## CaCo2In9 (space group P6/mmm), Rh substituting for Co, 1 in 6
r²SCAN+rVV10 results
density of states within about 0.4 eV of the Fermi energy: 0.300 states/eV per atom

## ordered Ga0.375Al0.625As (space group Cm)
DFT (r2SCAN) results
lattice parameter a: 13.90 Å
lattice constant b: 8.024 Å
c: 6.949 Å

## cerium disulfide (space group P4/nmm), I atom occupying a S lattice site (8-fold site), 1 out of 16
DFT (r2SCAN) results
remark: doubtful: the cells may be in different spin or electronic states, so their differences needn't come from the stated change
total spin magnetic moment of the cell: 7.353 μ_B

## Ta5Nb3C2N2 (space group P3m1), Sb atom occupying a Nb lattice site (site 1 of 3), 1 out of 12
DFT-PBEsol results
substitutional energy: 4.1 eV

## Ba2ZrTiO6 (space group Fm-3m), neutral Zr-on-Ti antisite, 40-atom cell
DFT (r2SCAN) results
mean radial shift ⟨Δr⟩ of the defect's first neighbours (negative if inward): 0.070 Å
greatest distance moved by any host atom: 0.070 Å

## Cd7ZnSeTe7 (space group Cm), S atom occupying a Te lattice site (site 3 of 7), 1 out of 21
DFT-PBEsol results
substitutional energy: -0.4 eV

## La3ScSn12 (space group P4/mmm), neutral missing Sn atom (site 5 of 5), calculated in a cell of 32 atoms
AM05 results
density of states within about 0.4 eV of the Fermi energy: 0.558 states/eV per atom

## DyNi2Ge2 (space group I4/mmm)
PBEsol+SOC results
net magnetic moment μ: 0.9 μB per atom